## BaSbSe$_{2}$F (P$\bar{1}$, no. 2), (001) face, Se-terminated, with Sb$_{2}$Se beneath, from the bulk band edges
r2SCAN+rVV10 results
CBM depth below vacuum: 4.30 eV

## ordered InSe$_{0.75}$S$_{0.25}$ (Pmn2$_{1}$, no. 31), (010) face, terminated by 2 In, with 2 Se beneath, from the bulk band edges
r2SCAN+rVV10 results
CBM depth below vacuum: 4.24 eV

## Mg2Ge2As3P (C2), (30-1) surface, ending in Mg2Ge2As3P over Mg2Ge2As3P, from the bulk band edges
r2SCAN meta-GGA results
CBM depth below vacuum: 3.87 eV

## angelellite (Fe$_{4}$O$_{3}$(AsO$_{4}$)$_{2}$), (1$\bar{1}$1) face, O-terminated, with FeO beneath, from the bulk band edges
r2SCAN+U results
CBM depth below vacuum: 5.52 eV